Q: What does r2SCAN with HSE06 band edges give for Hf₃Si₂ on diamond(110) (remark: this method failed its lab check)?
A: The φBn is 4.15 eV and the φBp is 1.15 eV.

Task: estimate the r2SCAN with hybrid band edges result for amorphous Lu0.8Hf0.2O1.6 on monolayer WS2 (remark: a learned potential made the glass; this method failed its lab check).
Answer: conduction band offset (Lu₀.₈Hf₀.₂O₁.₆ minus WS₂) 2.719 eV and valence band offset (barrier for holes from WS₂ into Lu₀.₈Hf₀.₂O₁.₆) 1.005 eV

Q: What does r2SCAN+rVV10 give for a-SiO₂ deposited on Ge(001), slab 2 of 3 (remark: an idealized interface; not checked against measurements)?
A: The clamped-ion inverse interface capacitance is 0.6 m²/F and the excess equivalent oxide thickness Δteq at fixed ionic positions is 0.2 Å.

Q: What does DFT (r2SCAN) give for the Ag₃Sr–a-ZrO₂ interface (remark: a learned potential made the glass)?
A: The separated-electrode WF is 2.525 eV and the work of separation with slabs frozen at the interface geometry is 1.777 J/m².

Task: estimate the DFT (r2SCAN) result for PdZn on 4H-SiC(0001).
Answer: interface energy E_int 1.78 J/m²

Task: estimate the r2SCAN+rVV10 with HSE06 band edges result for a film of YScO₃(001) on CaCN₂(112̄0).
Answer: valence band lineup (YScO₃ measured from CaCN₂) -0.48 eV and conduction band lineup (YScO₃ measured from CaCN₂) 0.97 eV

Task: estimate the r2SCAN+rVV10 with HSE06 band edges result for a film of CdP₂(010) on TbVO₄(110) (remark: 4f levels left out).
Answer: valence band lineup (CdP₂ measured from TbVO₄) 3.70 eV and conduction band lineup (CdP₂ measured from TbVO₄) 1.36 eV

Q: What does a dielectric-dependent hybrid + SOC give for the KTaₓNb₁₋ₓO₃ (x = 0.75)/BaₓSr₁₋ₓGeO₃ (x = 0.5) heterojunction grown on SrTiO₃(001)?
A: The valence band lineup (KTa₀.₇₅Nb₀.₂₅O₃ measured from Ba₀.₅Sr₀.₅GeO₃) is -0.550 eV, the calculated bandgap of KTa₀.₇₅Nb₀.₂₅O₃ is 3.551 eV and the calculated bandgap of Ba₀.₅Sr₀.₅GeO₃ is 1.416 eV.

Task: estimate the DFT (r2SCAN) result for the crystalline Pt₃Ag–a-Al₂O₃ interface, interfacial oxygen 2 nm⁻² (remark: a learned potential made the glass).
Answer: separated-electrode WF 5.682 eV and work of separation with slabs frozen at the interface geometry 1.375 J/m²

Task: estimate the r2SCAN+rVV10 result for the TiAl(101)–CaO(001) interface.
Answer: film–substrate separation 2.43 Å

Task: estimate the HSE06 + SOC result for the CdₓMg₁₋ₓS (x = 0.75)/ZnTe heterojunction grown on InP(001).
Answer: conduction band lineup (ZnTe measured from Cd₀.₇₅Mg₀.₂₅S) 1.210 eV, valence band lineup (Cd₀.₇₅Mg₀.₂₅S measured from ZnTe) -1.726 eV, calculated bandgap of Cd₀.₇₅Mg₀.₂₅S 2.536 eV and calculated bandgap of ZnTe 2.021 eV

Task: estimate the r2SCAN+rVV10 result for Sr₃SnO(111) deposited on YOF(0001) (remark: this method failed a lab check: work of separation).
Answer: work per unit area to separate the interface into two free surfaces 1.03 J/m²